| Crystal | Case | Theory | Remark | Result |
|---|---|---|---|---|
| pristine NiAl(110) | surface Al atom (bonded to 6 Ni and 2 Al, and to C and Al of the adsorbate; 0.3 Å above the adsorbate-free surface's top heavy atom) beside intact adsorbed AlMe3, coverage 1.08 × 10¹⁴ cm⁻² | RPBE ΔSCF on r2SCAN+rVV10 geometries | its lab check passed, but had no case like this; its calibration, in a metal, may not carry over | EB(Al 2p3/2) (EF = 0, calibrated to one experimental line) 72.74 eV |
| amorphous Al₂O₃ bearing 7.2 OH groups per square nanometer | surface Al atom (bonded to 4 O, and to N of the adsorbate; 1.7 Å below the adsorbate-free surface's top heavy atom) beside intact adsorbed trimethyl(pyrrolidino)silane, coverage 0.90 × 10¹⁴ cm⁻² | HSE06 ΔSCF on r2SCAN+rVV10 geometries | its lab check passed, but had no case like this; one small patch, and a learned potential made the glass; the surface is metastable, as it has a lower form; its calibration, in a metal, may not carry over; a bond of the surface opens | Al 2p3/2 core ionization energy (relative to the vacuum level of the surface with no adsorbate, calibrated using one experimental peak) 79.96 eV |
| pristine RuAl(110) | surface Al atom (bonded to 6 Ru and 4 Al, and to Cl of the adsorbate; 0.1 Å below the adsorbate-free surface's top heavy atom) beside intact adsorbed WCl6, coverage 1.00 × 10¹⁴ cm⁻² | RPBE ΔSCF on r2SCAN+rVV10 geometries | its lab check passed, but had no case like this; its calibration, in a metal, may not carry over; at best metastable, as a reacted form is lower | EB(Al 2p3/2) (EF = 0, calibrated to one experimental line) 72.26 eV |